| Crystal | Space group | Method | Result |
|---|---|---|---|
| Cs₂Rb₃LiF₆ | C2 | DFT-r2SCAN | mean distance from the Rb site to its 5 nearest neighbours 2.682 Å |
| BaCu₂B₂ | I4/mmm | DFT-PBEsol | resistivity times mean free path, ρλ (in the basal plane) 10.77 10⁻¹⁶ Ω m²; resistivity times mean free path, ρλ (along c) 17.86 10⁻¹⁶ Ω m²; Poisson's ratio (Hill average) 0.280; longitudinal speed of sound in a polycrystal 4.634 km/s; transverse speed of sound in a polycrystal 2.562 km/s; elastic Debye temperature 339.4 K |